Simulation summary

compound  space group  case  theory  remark  result
Ni3PtSi4  Pm  -  GGA-PBE  -  unit-cell parameter a 5.288 angstrom; unit-cell parameter b 3.420 angstrom; c-axis lattice parameter 5.765 angstrom; calculated density 7.700 g/cm3; nearest-neighbor distance averaged over all atoms 2.323 angstrom; lattice angle β of the conventional cell 90.21 deg
Ti2SrCaO6  P4mm  -  LDA  -  theoretical energy band gap 1.80 eV
Pt3IrSi4  Pm  +3% [001]/[010] shear strain  CHGNet 0.3.0 (machine-learned potential)  -  strain energy -4.374 meV/atom; tangential stress 0.254 GPa
NbInO2Te2  P21  +1% uniaxial strain parallel to [001]  GGA-PBEsol  -  strain energy 0.307 meV/atom; axial stress under uniaxial loading (tensile positive) 0.629 GPa
NbLiNCl  P-6m2  -  GGA-PBEsol  -  volume per atom 13.1 Å^3/atom
NiCo6Ru  Pm  -  TPSS  doubtful: it includes the strain energy of another functional's geometry  enthalpy of formation 0.09 eV atom⁻¹
Cu3MnN  P4/mmm  -  SevenNet-l3i5 (machine-learned potential)  not the ground state; without LO-TO splitting  maximum zone-center phonon frequency (no LO-TO splitting) 726 cm⁻¹
TaNb4As5  C2/m  -  r²SCAN  -  enthalpy of formation -0.38 eV atom⁻¹